Formula & System & Method & Remark & a_iso(¹¹B) [MHz] & Axial part b of the boron-11 hyperfine tensor (where A∥ = a + 2b) [MHz] & Nuclear quadrupole coupling constant of ¹¹B [MHz] & Voronoi spin population of the atom [electrons] \\
\hline
cubic BN & pair made of a vacancy on the B sublattice and interstitial H, charge +1, spin 3/2, about C3v symmetry, nucleus: B with 4 N at 1.55 to 1.56 Å, 3.12 Å from the atom with the most spin, mean of 3 alike & PBEsol on HSE06 geometries & a state with opposed spins is lower; not HSE06's ground state; not a gapped ground state in this method & -0.68 & 0.36 & 0.12 & 0.003 \\